{"formula": "tetragonal CuPt₄La₂Ge₃", "sg": "P-4m2, no. 115", "xc": "r2SCAN", "mean Bader basin volume (La) [Å³]": 20.8, "mean Bader basin volume (Pt) [Å³]": 22.8, "mean Bader basin volume (Cu) [Å³]": 13.0, "mean Bader basin volume (Ge) [Å³]": 15.4}
{"formula": "HgGaBr", "sg": "P3m1", "xc": "r2SCAN+rVV10", "mean Bader basin volume (Hg) [Å³]": 31.6, "mean Bader basin volume (Ga) [Å³]": 20.1, "mean Bader basin volume (Br) [Å³]": 33.1}
{"formula": "ZnSiAsP", "sg": "Cc", "xc": "r2SCAN", "mean Bader basin volume (Zn) [Å³]": 14.9, "mean Bader basin volume (Si) [Å³]": 10.9, "mean Bader basin volume (As) [Å³]": 27.9, "mean Bader basin volume (P) [Å³]": 26.8}
{"formula": "YNiP", "sg": "P-6m2", "xc": "r2SCAN", "mean Bader basin volume (Y) [Å³]": 14.5, "mean Bader basin volume (Ni) [Å³]": 15.6, "mean Bader basin volume (P) [Å³]": 20.7}
{"formula": "tetragonal RhLa₅Se₄", "sg": "I4/mmm, no. 139", "xc": "r2SCAN+rVV10", "mean Bader basin volume (La) [Å³]": 23.3, "mean Bader basin volume (Rh) [Å³]": 32.0, "mean Bader basin volume (Se) [Å³]": 32.5}
{"formula": "monoclinic Sn₅Pt₃Mg", "sg": "C2/c, no. 15", "xc": "r2SCAN", "mean Bader basin volume (Mg) [Å³]": 6.4, "mean Bader basin volume (Pt) [Å³]": 27.0, "mean Bader basin volume (Sn) [Å³]": 21.8}
{"formula": "rhombohedral SnIn₂Pd₄Ba", "sg": "R-3m, no. 166", "xc": "r2SCAN", "mean Bader basin volume (Ba) [Å³]": 28.7, "mean Bader basin volume (Pd) [Å³]": 22.3, "mean Bader basin volume (In) [Å³]": 21.1, "mean Bader basin volume (Sn) [Å³]": 16.6}
{"formula": "orthorhombic FeMn₃P₂", "sg": "Pmc2₁, no. 26", "xc": "r2SCAN", "mean Bader basin volume (Mn) [Å³]": 10.3, "mean Bader basin volume (Fe) [Å³]": 10.7, "mean Bader basin volume (P) [Å³]": 15.6}
{"formula": "tetragonal InPt₉Sc₂", "sg": "P4/mmm, no. 123", "xc": "r2SCAN", "mean Bader basin volume (Sc) [Å³]": 9.1, "mean Bader basin volume (Pt) [Å³]": 17.7, "mean Bader basin volume (In) [Å³]": 12.9}
{"formula": "rhombohedral Co₂PbRbBr₈", "sg": "R-3, no. 148", "xc": "r2SCAN+U+rVV10", "mean Bader basin volume (Rb) [Å³]": 31.0, "mean Bader basin volume (Pb) [Å³]": 23.2, "mean Bader basin volume (Co) [Å³]": 13.7, "mean Bader basin volume (Br) [Å³]": 37.2}
{"formula": "orthorhombic VMnSb₂O₈", "sg": "Cmmm, no. 65", "xc": "r2SCAN+U", "mean Bader basin volume (Mn) [Å³]": 7.8, "mean Bader basin volume (V) [Å³]": 8.0, "mean Bader basin volume (Sb) [Å³]": 9.0, "mean Bader basin volume (O) [Å³]": 12.5}
{"formula": "tetragonal Ni₉PrSi₂", "sg": "I4₁/amd, no. 141", "xc": "r2SCAN", "mean Bader basin volume (Pr) [Å³]": 17.8, "mean Bader basin volume (Ni) [Å³]": 11.9, "mean Bader basin volume (Si) [Å³]": 11.0}
{"formula": "FrPaBr6", "sg": "R-3m", "xc": "r2SCAN+rVV10", "mean Bader basin volume (Fr) [Å³]": 49.1, "mean Bader basin volume (Pa) [Å³]": 18.8, "mean Bader basin volume (Br) [Å³]": 40.9}
{"formula": "hexagonal ZnAuLa", "sg": "P-6m2, no. 187", "xc": "r2SCAN", "mean Bader basin volume (La) [Å³]": 22.5, "mean Bader basin volume (Au) [Å³]": 28.3, "mean Bader basin volume (Zn) [Å³]": 19.3}
{"formula": "trigonal VScNaCl₆", "sg": "P-31c, no. 163", "xc": "r2SCAN+U", "mean Bader basin volume (Na) [Å³]": 9.7, "mean Bader basin volume (Sc) [Å³]": 9.6, "mean Bader basin volume (V) [Å³]": 11.4, "mean Bader basin volume (Cl) [Å³]": 31.0}
{"formula": "orthorhombic ZnAuAg₆", "sg": "Amm2, no. 38", "xc": "r2SCAN", "mean Bader basin volume (Ag) [Å³]": 16.9, "mean Bader basin volume (Au) [Å³]": 20.1, "mean Bader basin volume (Zn) [Å³]": 13.7}
{"formula": "monoclinic Zn₂TeS", "sg": "Cm, no. 8", "xc": "r2SCAN", "mean Bader basin volume (Zn) [Å³]": 15.0, "mean Bader basin volume (Te) [Å³]": 37.5, "mean Bader basin volume (S) [Å³]": 27.5}
{"formula": "tetragonal SnPd₂Hf₂", "sg": "P4/mbm, no. 127", "xc": "r2SCAN", "mean Bader basin volume (Hf) [Å³]": 14.1, "mean Bader basin volume (Pd) [Å³]": 21.2, "mean Bader basin volume (Sn) [Å³]": 24.0}
{"formula": "orthorhombic C₈H₉BrO₂", "sg": "Pnma, no. 62", "xc": "r2SCAN+rVV10", "mean Bader basin volume (C) [Å³]": 9.6, "mean Bader basin volume (H) [Å³]": 6.2, "mean Bader basin volume (O) [Å³]": 14.6, "mean Bader basin volume (Br) [Å³]": 33.6}
{"formula": "tetragonal Cu₄La₄O₄SeS₃", "sg": "P4mm, no. 99", "xc": "r2SCAN", "mean Bader basin volume (La) [Å³]": 19.1, "mean Bader basin volume (Cu) [Å³]": 13.0, "mean Bader basin volume (O) [Å³]": 12.9, "mean Bader basin volume (Se) [Å³]": 26.4, "mean Bader basin volume (S) [Å³]": 23.0}
{"formula": "cubic IrVTaTi", "sg": "F-43m, no. 216", "xc": "r2SCAN", "mean Bader basin volume (Ti) [Å³]": 9.7, "mean Bader basin volume (Ta) [Å³]": 15.1, "mean Bader basin volume (V) [Å³]": 12.3, "mean Bader basin volume (Ir) [Å³]": 24.1}
{"formula": "monoclinic C₂H₆O₆P₂Pu", "sg": "P2₁/c, no. 14", "xc": "r2SCAN+rVV10", "mean Bader basin volume (Pu) [Å³]": 16.4, "mean Bader basin volume (H) [Å³]": 6.7, "mean Bader basin volume (C) [Å³]": 12.7, "mean Bader basin volume (P) [Å³]": 3.4, "mean Bader basin volume (O) [Å³]": 17.5}
{"formula": "La4GeSbN", "sg": "Cmcm", "xc": "r2SCAN+rVV10", "mean Bader basin volume (La) [Å³]": 24.6, "mean Bader basin volume (Ge) [Å³]": 41.1, "mean Bader basin volume (Sb) [Å³]": 43.9, "mean Bader basin volume (N) [Å³]": 14.7}
{"formula": "LaPd6Te2", "sg": "I4mm", "xc": "r2SCAN", "mean Bader basin volume (La) [Å³]": 18.0, "mean Bader basin volume (Pd) [Å³]": 18.5, "mean Bader basin volume (Te) [Å³]": 27.3}
{"formula": "La2Mg4RhIr", "sg": "Amm2", "xc": "r2SCAN", "mean Bader basin volume (La) [Å³]": 25.8, "mean Bader basin volume (Mg) [Å³]": 11.7, "mean Bader basin volume (Rh) [Å³]": 41.3, "mean Bader basin volume (Ir) [Å³]": 43.9}
{"formula": "Tl-2212 (Cu₂CaBa₂Tl₂O₈)", "xc": "r2SCAN+U", "mean Bader basin volume (Tl) [Å³]": 19.1, "mean Bader basin volume (Ba) [Å³]": 22.6, "mean Bader basin volume (Ca) [Å³]": 11.0, "mean Bader basin volume (Cu) [Å³]": 10.4, "mean Bader basin volume (O) [Å³]": 13.5}
{"formula": "rhombohedral Pu₂BrCl₄", "sg": "R-3m, no. 166", "xc": "r2SCAN+U", "mean Bader basin volume (Pu) [Å³]": 22.2, "mean Bader basin volume (Br) [Å³]": 42.0, "mean Bader basin volume (Cl) [Å³]": 28.8}
{"formula": "tetragonal Pd₉MnMg₂", "sg": "P4/mmm, no. 123", "xc": "r2SCAN", "mean Bader basin volume (Mg) [Å³]": 5.3, "mean Bader basin volume (Mn) [Å³]": 10.8, "mean Bader basin volume (Pd) [Å³]": 17.7}
{"formula": "rhombohedral Th₃PN₃", "sg": "R-3, no. 148", "xc": "r2SCAN", "mean Bader basin volume (Th) [Å³]": 22.3, "mean Bader basin volume (P) [Å³]": 31.6, "mean Bader basin volume (N) [Å³]": 16.5}
{"formula": "Fr2SnP2", "sg": "Ibam", "xc": "r2SCAN+rVV10", "mean Bader basin volume (Fr) [Å³]": 45.3, "mean Bader basin volume (Sn) [Å³]": 20.8, "mean Bader basin volume (P) [Å³]": 39.2}
{"formula": "orthorhombic InAg₅", "sg": "Amm2, no. 38", "xc": "r2SCAN", "mean Bader basin volume (Ag) [Å³]": 18.0, "mean Bader basin volume (In) [Å³]": 18.6}
{"formula": "monoclinic LaSr₂KSe₄", "sg": "P2/m, no. 10", "xc": "r2SCAN+rVV10", "mean Bader basin volume (K) [Å³]": 19.5, "mean Bader basin volume (Sr) [Å³]": 19.7, "mean Bader basin volume (La) [Å³]": 22.9, "mean Bader basin volume (Se) [Å³]": 40.7}